Calculated properties

When holes in TiNb2O7 in Cm is calculated with HSE06 + spin-orbit coupling (remark: The holes are so heavy that they may hop rather than move in bands, which the calculation assumes), the S (600 K, doping 1e+18 cm⁻³) is 801 μV K⁻¹, the S (600 K, doping 1e+19 cm⁻³) is 603 μV K⁻¹, the S (600 K, doping 1e+20 cm⁻³) is 403 μV K⁻¹ and the S (600 K, doping 1e+21 cm⁻³) is 195 μV K⁻¹.

When hole transport in orthorhombic Ba2BiScO5 in Cmc21 is calculated with HSE06 + spin-orbit coupling (remark: The holes are so heavy that they may hop rather than move in bands, which the calculation assumes), the S (600 K, doping 1e+18 cm⁻³) is 818 μV K⁻¹, the S (600 K, doping 1e+19 cm⁻³) is 619 μV K⁻¹, the S (600 K, doping 1e+20 cm⁻³) is 421 μV K⁻¹ and the S (600 K, doping 1e+21 cm⁻³) is 223 μV K⁻¹.